First-principles data

| Formula | Case | Method | Remark | Energy of the parent bulk crystal relative to the bulk monoclinic (P21/c) phase [meV per cation] |
|---|---|---|---|---|
| unsupported 6-cation-layer (001) slab cleaved from ferroelectric o-ZrO2 (Pca21) | polar c axis, 2 HF adsorbed on each surface per 27 Å² cell, surfaces labeled by the as-cut polarization | LDA on r2SCAN+rVV10 geometries | not checked against measurements | 40.1 |
| isolated slab with 6 metal-atom layers built from bulk P42/nmc HfO2 in the (110) orientation | top and bottom surfaces each with 1 additional O bonded as peroxide per 26 Å² in-plane cell, indices in the 3.6 × 3.6 × 5.2 Å basis | LDA on r2SCAN+rVV10 geometries | not checked against measurements | 114.6 |
| a free-standing (001) film of 6 cation layers cut from tetragonal (P42/nmc) Hf0.5Zr0.5O2 | indexed on a 3.6 × 3.6 × 5.2 Å cell, Hf and Zr in alternate planes, with 1 HF taken up on each face per 26 Å² cell | HSE06 on r2SCAN+rVV10 geometries | not checked against measurements | 124.3 |